Computed values

crystal & symmetry & functional & net moment [μB per atom] \\
\hline
GdNiSb & P63/mmc & r²SCAN & 2.38 \\
tetragonal CoCuPt2 & P4/mmm & r²SCAN & 0.00 \\
BAsO3 & Fdd2 & r²SCAN & 0.00 \\
tetragonal Br3CdRb & P4/mbm & r²SCAN & 0.00 \\
trigonal BiF4Rb & P-3m1 & HSE & 0.00 \\
monoclinic Ge2Mn3O8 & C2 & r²SCAN+U & 0.00 \\
monoclinic Be3MnO4 & P2_1 & r²SCAN+U & 0.00 \\
CsKPt & Pnma & r²SCAN & 0.00 \\
tetragonal GeLaPd & I4_1md & r²SCAN & 0.00 \\
rhombohedral Ba3BeO3Te & R-3c & GGA-PBE & 0.00 \\
LuMnGe & P4/nmm & r²SCAN & 0.00 \\
orthorhombic AgKO2 & Cmcm & HSE & 0.00 \\
orthorhombic Cl4FeMg & Fdd2 & r²SCAN+U & 0.00 \\
monoclinic AuCl3 & P2_1/c & r²SCAN+rVV10 & 0.00 \\
rhombohedral Au7Na6 & R-3m & r²SCAN & 0.00 \\
orthorhombic ORhZr3 & Cmcm & r²SCAN & 0.00 \\
Ba2TiGe2O8 & P4bm & r²SCAN+rVV10 & 0.00 \\
tetragonal Ca3MgSn2 & I-42d & r²SCAN & 0.00 \\
monoclinic BF4IMg & Cm & r²SCAN & 0.00 \\
LaCuAu2Si & I4mm & r²SCAN & 0.00 \\
hexagonal AsBSnZr6 & P-6 & r²SCAN & 0.00 \\
cubic CsLiO4W & F-43m & GGA-PBE & 0.00 \\
orthorhombic PtTi & Cmcm & GGA-PBE & 0.00 \\
Cu2S & R-3m & r²SCAN+rVV10 & 0.00 \\
KC2N3 & Amm2 & r²SCAN & 0.00 \\
tetragonal BaCuHSe & P4/nmm & r²SCAN+rVV10 & 0.00 \\
BaBe2Al2HfO8 & P-3 & HSE & 0.00 \\
trigonal AgAsCl & P-3m1 & r²SCAN+rVV10 & 0.00 \\
orthorhombic BBeCo & Pmn2_1 & GGA-PBEsol & 0.00 \\
cubic Li2PbPt & F-43m & r²SCAN & 0.00 \\
rhombohedral Be2NiSc & R-3m & GGA-PBE & 0.00 \\
monoclinic Co3O9Sr4 & Cm & r²SCAN+U & 0.00 \\